Task: estimate the GGA-PBEsol result for a neutral O vacancy defect (VO) in Li8PbO6 [R-3, no. 148] (30-atom supercell, referenced to the pure elements) (remark: doubtful).
Answer: defect formation energy 3.39 eV

Task: estimate the GGA-PBEsol result for YHo3N4 [Pm-3m, no. 221].
Answer: volumetric mass density 9.495 g/cm^3, average nearest-neighbour interatomic distance 2.409 angstrom, unit-cell edge length a 4.819 angstrom, average distance from Ho to its 6 nearest neighbors 2.409 angstrom and average distance from Y to its 6 nearest neighbors 2.409 angstrom

Task: estimate the r2SCAN meta-GGA result for the CsAg3S2(100) surface [C2/m, no. 12] (21.9 Å thick layer).
Answer: IP 4.14 eV

Task: estimate the HSE06@PBE result for a neutral S vacancy in Zn3CS [R32] (30-atom cell).
Answer: calculated largest energy gap near the Fermi level 1.538 eV and calculated ε(lowest unoccupied) − ε(highest occupied) 1.538 eV

Q: What does MACE-MPA-0 (machine-learned potential) give for the half-Heusler LuNiSb(110) surface (10.9 Å thick layer)?
A: The γ_surf is 1.13 J/m^2.

Task: estimate the GGA-PBEsol result for the Ti3Co2NiSi3(110) surface [Amm2, no. 38] (5.2 Å thick layer).
Answer: work function 4.15 eV

Task: estimate the PET-OMAD-S (machine-learned potential) result for the C49 TiSi2(001) surface (8.9 Å thick layer).
Answer: γ_surf 1.85 J/m^2

Q: What does PBE0@PBE give for CsSrF3 [Pm-3m, no. 221]?
A: The calculated electronic band gap is 9.08 eV.